First-principles data

rev-vdW-DF2 run on Al4P3As in Cm, (010) face, 7.8 Å thick layer finished: ionization energy = 5.83 eV
PBEsol run on NaTaN2 in R-3m, (11-20) face, 4.7 Å thick layer finished: ionization energy = 3.64 eV
r2SCAN+D3(BJ)-ATM run on CdTeMoO6 in P-421m, two-dimensional structure, layer count 2 finished: ionization energy = 8.30 eV
PBE+D2 run on Li4NH in I41/a, (110) face, 6.8 Å thick layer finished: ionization energy = 3.35 eV
PBE run on SiGeN2O in P21, (100) face, 4.8 Å thick layer finished: ionization energy = 6.88 eV
HSE06 run on SnCrTe3, two-dimensional structure finished: ionization energy = 5.10 eV
HSE06 run on zinc-blende CuBr, (110) face, 8.1 Å thick layer finished: ionization energy = 6.23 eV
HSE06 run on zinc-blende CdS in F-43m, (110) surface, 12.4 Å film finished: ionization energy = 6.61 eV; vs expt.: CdS (phase not stated): ionisation energy 6.7 eV (single crystal, (110) face, 1x1 surface)
LDA run on ferroelectric orthorhombic HfO2, (100) face, 10.4 Å thick layer finished: ionization energy = 7.37 eV
r2SCAN+rVV10 run on Sc2GeHfO7 in Cm, (010) face, 4.4 Å thick layer finished: ionization energy = 6.00 eV
PBE run on MgZnO2 in P3m1, (11-20) face, 4.9 Å thick layer finished: ionization energy = 5.63 eV
LDA run on GeSb2Se4 in R3m, two-dimensional structure, 1 monolayer (remark: doubtful) finished: ionization energy = 5.14 eV